* intermediate of the gas-phase ligand exchange Nb(CH3O)5 + SiH3N(CH3)2 → Nb(N(CH3)2)(CH3O)4 + SiH3OCH3, singlet, with both the old and the new bonds: ωB97X-D3(BJ) entropy change from the isolated reactants at 298 K and 1 bar -223.9 J/(mol K), overall charge on the first reactant's atoms by Hirshfeld (stockholder) partitioning 0.07 e